Simulation summary

1. hydroxylated (-111) surface of monoclinic HfO2 with 2.3 terminal and 2.3 bridging OH groups per nm², C atom (bonded to 3 H and C; one of 3 alike) of intact adsorbed tBuCOOH, 0.76 nm⁻² coverage: r2SCAN+rVV10 (remark: at best metastable, as a reacted form is lower) C–H bond length 1.09 angstrom, bond length d(C-C) 1.54 angstrom, height along the surface normal, measured from the adsorbate-free slab's topmost heavy atom 2.1 angstrom
2. amorphous SiO2 with 4.1 OH per nm², C atom (in C4H8O; bonded to 3 H and C) of reacted butanal (inserted into a surface Si-O bond), coverage 0.69 per nm²: r2SCAN+rVV10 (remark: one small patch, and a learned potential made the glass; the surface is metastable, as it has a lower form; other products may be lower) C–H bond length 1.09 angstrom, bond length d(C-C) 1.52 angstrom, height along the surface normal, measured from the adsorbate-free slab's topmost heavy atom 1.9 angstrom
3. bare Ir(111), C atom (in C2H6ClSi; bonded to 3 H and Si; one of 2 alike) of reacted SiMe2Cl2 (split into C2H6ClSi (on Ir) and Cl (on Ir)), coverage 0.98 per nm²: r2SCAN+rVV10 (remark: other products may be lower) C–H bond length 1.09 angstrom, C–Si bond length 1.87 angstrom, height along the surface normal, measured from the adsorbate-free slab's topmost heavy atom 3.3 angstrom
4. Ru(0001), with a quarter layer of O in hcp hollows (2×2), C atom (bonded to 2 H and 2 C) of intact adsorbed EtCOOH, coverage 0.99 per nm²: r2SCAN+rVV10 C–H bond length 1.09 angstrom, minimum C–C bond length 1.50 angstrom, C-C bond length (max) 1.52 angstrom, height along the surface normal, measured from the adsorbate-free slab's topmost heavy atom 3.3 angstrom
5. hydroxylated α-Al2O3(0001) (15.3 bridging OH/nm²), C atom (in C12H30HfN3; bonded to 3 H and C; one of 6 alike) of the adsorbed product of the step O-H* + Hf(NEt2)4 → O-Hf(NEt2)3* + HNEt2, 0.73 nm⁻² coverage: r2SCAN+rVV10 (remark: the product may have lower forms) C–H bond length 1.09 angstrom, bond length d(C-C) 1.53 angstrom, height along the surface normal, measured from the adsorbate-free slab's topmost heavy atom 4.7 angstrom
6. clean Si(100)-p(2×2) surface with asymmetric dimers, C atom (bonded to 3 H and N; one of 2 alike) of intact adsorbed SiH3(NMe2), 0.85 nm⁻² coverage: r2SCAN+rVV10 (remark: at best metastable, as a reacted form is lower) C–H bond length 1.09 angstrom, C–N bond length 1.49 angstrom, height along the surface normal, measured from the adsorbate-free slab's topmost heavy atom 2.3 angstrom
7. bare Mo(110), C atom (in C8H13Pt; bonded to H and 2 C, and to 2 Mo of the surface) of the adsorbed product of the step Pt(MeCp)Me3 → Pt(MeCp)Me2* + Me*, coverage 0.89 per nm²: r2SCAN+rVV10 (remark: the product may have lower forms) C–H bond length 1.09 angstrom, minimum C–C bond length 1.50 angstrom, C-C bond length (max) 1.53 angstrom, length of the shortest bond from carbon to surface molybdenum 2.26 angstrom, longest adsorbate–surface C–Mo bond 2.41 angstrom, height along the surface normal, measured from the adsorbate-free slab's topmost heavy atom 2.0 angstrom